DFT results

According to r²SCAN + harmonic transition-state theory, a C DB backed by three Si atoms near the interface of SiO2 with the polar faces of 4H-SiC, interface model 3 (0.7 Å into the 4H-SiC from interface 2, the C face, (000-1), of 4H-SiC against SiO2, total charge 0, reaction: C• + H2 → C-H + H) (remark: one path at one site in one model; only H's modes are counted; no tunnelling; the same calculation in HSE06 missed its lab check) has a kinetic isotope effect on the forward rate, hydrogen over deuterium (at 125 °C) of 4.4, a kinetic isotope effect on the forward rate, hydrogen over deuterium (at 400 °C) of 2.8, a kinetic isotope effect on the reverse rate, hydrogen over deuterium (at 125 °C) of 2.6 and a kinetic isotope effect on the reverse rate, hydrogen over deuterium (at 400 °C) of 2.0.